Calculated properties

Calculations on MgMn2O4 (No. 141) with r²SCAN+U yield a maximum magnetic moment on an individual atom of 3.33 μ_B, a saturation magnetization of 0.00 T and a ferromagnetic stabilization energy relative to the lowest competing magnetic order of -46.3 meV per magnetic atom. Experimentally, MgMn2O4 (phase not stated) has a saturation moment per atom of 0.029 μB (4.2 K, approximate).
With r²SCAN, we obtain for GdCo2Ni2B4 (No. 105) a modulus of rigidity of 85 GPa and an E of 227 GPa.
With r²SCAN+rVV10, we obtain for Cs2NaVTe4 (No. 5) a ΔHf of -0.9 eV atom⁻¹.
With r²SCAN, we obtain for Eu2IrH5 (No. 107) an atomic volume of 13 Å3/atom.
Calculations on SnPO3F (No. 9) with r²SCAN+rVV10 yield a theoretical density of 4.20 g/cm³, a formation energy ΔEcp relative to the most competing phases of -25 meV per atom and an energy of cohesion of 5.02 eV atom⁻¹.
With r²SCAN+U, we obtain for RbK3Mn3F11 (No. 38) an atomic volume of 16 Å3/atom.
Calculations on CuO (P6422) with r²SCAN yield a ΔHf of -0.7 eV atom⁻¹. In the lab, CuO (C2/c) shows a formation enthalpy of -157 kJ/mol (298 K).
Calculations on OsAl2 (No. 180) with r²SCAN yield a theoretical density of 9.76 g/cm³ and an energy of cohesion of 5.71 eV atom⁻¹.